Simulation summary

With PBEsol on HSE06 bands + spin-orbit coupling, we obtain for ZrPtGe (F-43m) (at 3 GPa) an electron mobility averaged over all directions at 300 K of 67.49 cm2/V·s and a direction-averaged hole drift mobility at 300 K of 185.0 cm2/V·s. With PBEsol on HSE06 bands + spin-orbit coupling, we obtain for trigonal O2TeY2 (P-3m1) an electron mobility averaged over all directions at 300 K of 88.23 cm2/V·s, a basal-plane component of the electron mobility tensor at 300 K of 87.95 cm2/V·s, an electron mobility along the c axis at 300 K of 88.79 cm2/V·s, a direction-averaged hole drift mobility at 300 K of 93.63 cm2/V·s, a hole mobility in the ab plane at 300 K of 129.6 cm2/V·s and a c-axis μ_p at 300 K of 21.67 cm2/V·s. Calculations on trigonal S4SnTi (P-3m1) with PBEsol on HSE06 bands + spin-orbit coupling (remark: doubtful) yield an electron mobility averaged over all directions at 300 K of 16.00 cm2/V·s, a basal-plane component of the electron mobility tensor at 300 K of 21.76 cm2/V·s, an electron mobility along the c axis at 300 K of 4.491 cm2/V·s, an electron mobility μ_n (avg. in strained plane, T = 300 K) of 21.76 cm2/V·s, a μ_n (300 K, normal to strain plane) of 4.491 cm2/V·s and a direction-averaged hole drift mobility at 300 K of 43.95 cm2/V·s. With PBEsol on HSE06 bands + spin-orbit coupling, we obtain for rhombohedral AuBa2N (R-3m) an electron mobility averaged over all directions at 300 K of 171.0 cm2/V·s, a basal-plane component of the electron mobility tensor at 300 K of 184.3 cm2/V·s, an electron mobility along the c axis at 300 K of 144.5 cm2/V·s, a direction-averaged hole drift mobility at 300 K of 42.65 cm2/V·s, a hole mobility in the ab plane at 300 K of 39.71 cm2/V·s and a c-axis μ_p at 300 K of 48.52 cm2/V·s. Calculations on rhombohedral InTe (R-3m) (biaxially strained by -2.4% in the (0001) plane) with PBEsol on HSE06 bands + spin-orbit coupling (remark: doubtful) yield an electron mobility averaged over all directions at 300 K of 260.1 cm2/V·s, an electron mobility μ_n (avg. in strained plane, T = 300 K) of 220.2 cm2/V·s, a μ_n (300 K, normal to strain plane) of 340.1 cm2/V·s, a direction-averaged hole drift mobility at 300 K of 210.5 cm2/V·s, a mean μ_p within the strained plane at T = 300 K of 82.00 cm2/V·s and an out-of-plane hole mobility at 300 K (normal to the strain plane) of 467.6 cm2/V·s. Experiment gives unstrained InTe (I4/mcm) a hole mobility of 150 cm²/(V s). Calculations on Al2NP (Cm) with PBEsol on HSE06 bands + spin-orbit coupling yield an electron mobility averaged over all directions at 300 K of 512.7 cm2/V·s, an electron mobility along the stress direction at 300 K of 470.2 cm2/V·s, an average electron mobility perpendicular to the stress at 300 K of 533.9 cm2/V·s, a direction-averaged hole drift mobility at 300 K of 84.36 cm2/V·s, a μ_h along the stress axis at 300 K of 35.82 cm2/V·s and a mean hole mobility transverse to the applied stress at 300 K of 108.6 cm2/V·s. With PBEsol on HSE06 bands + spin-orbit coupling, we obtain for AlBP2 (P3m1) (+1% uniaxial strain along [11-20]) an electron mobility averaged over all directions at 300 K of 844.9 cm2/V·s, an electron mobility along the stress direction at 300 K of 1068 cm2/V·s, a direction-averaged hole drift mobility at 300 K of 392.8 cm2/V·s, a μ_h along the stress axis at 300 K of 259.0 cm2/V·s and a mean hole mobility transverse to the applied stress at 300 K of 459.8 cm2/V·s. With PBEsol on HSE06 bands + spin-orbit coupling, we obtain for tetragonal GeS2 (P42/nmc) an electron mobility averaged over all directions at 300 K of 296.2 cm2/V·s, a basal-plane component of the electron mobility tensor at 300 K of 288.1 cm2/V·s, an electron mobility along the c axis at 300 K of 312.4 cm2/V·s, a direction-averaged hole drift mobility at 300 K of 10.21 cm2/V·s, a hole mobility in the ab plane at 300 K of 15.27 cm2/V·s and a c-axis μ_p at 300 K of 0.108 cm2/V·s. With PBEsol on HSE06 bands + spin-orbit coupling, we obtain for TiSiC2 (P-4m2) (-2% uniaxial strain along [001]) an electron mobility averaged over all directions at 300 K of 50.68 cm2/V·s, an electron mobility along the stress direction at 300 K of 19.10 cm2/V·s, an average electron mobility perpendicular to the stress at 300 K of 66.47 cm2/V·s, a direction-averaged hole drift mobility at 300 K of 229.6 cm2/V·s, a μ_h along the stress axis at 300 K of 304.2 cm2/V·s and a mean hole mobility transverse to the applied stress at 300 K of 192.3 cm2/V·s. With PBEsol on HSE06 bands + spin-orbit coupling, we obtain for tetragonal C3Si2Ti (I-4m2) (+1.5% axial strain in the [001] direction) an electron mobility averaged over all directions at 300 K of 77.47 cm2/V·s, an electron mobility along the stress direction at 300 K of 9.047 cm2/V·s and an average electron mobility perpendicular to the stress at 300 K of 111.7 cm2/V·s. Calculations on rhombohedral ordered SrSe0.5Te0.5 (R-3m) with PBEsol on HSE06 bands + spin-orbit coupling yield an electron mobility averaged over all directions at 300 K of 56.62 cm2/V·s, a basal-plane component of the electron mobility tensor at 300 K of 56.70 cm2/V·s, an electron mobility along the c axis at 300 K of 56.48 cm2/V·s, a direction-averaged hole drift mobility at 300 K of 39.36 cm2/V·s, a hole mobility in the ab plane at 300 K of 46.86 cm2/V·s and a c-axis μ_p at 300 K of 24.37 cm2/V·s. With PBEsol on HSE06 bands + spin-orbit coupling, we obtain for GaAl2P2Sb (I-4m2) (-2.4% uniaxial strain along [001]) an electron mobility averaged over all directions at 300 K of 322.1 cm2/V·s, an electron mobility along the stress direction at 300 K of 52.93 cm2/V·s, an average electron mobility perpendicular to the stress at 300 K of 456.6 cm2/V·s, a direction-averaged hole drift mobility at 300 K of 532.7 cm2/V·s, a μ_h along the stress axis at 300 K of 312.9 cm2/V·s and a mean hole mobility transverse to the applied stress at 300 K of 642.6 cm2/V·s.